First-principles data

We ran r2SCAN+rVV10 with HSE06 band edges on interstitial C in galena (PbS) (space group Fm-3m) (with the pure elements as reservoirs) (remark: a lower state may be missing; not checked against measurements) and found that its defect formation energy at mid-gap is 4.42 eV and its stable charge state q at midgap E_F is 0.00 e.

When a selenium dopant on an antimony site in Al₄Sb₃As (space group P4̄3m) (atomically ordered alloy) is calculated with r2SCAN+rVV10 with HSE06 band edges + a hydrogenic model with r2SCAN's band mass (remark: spin-orbit coupling matters here, and is left out; this method missed its lab check), the (+/0) charge transition level above the VBM is 1.40 eV and the donor ionization energy (+/0) is 0.02 eV.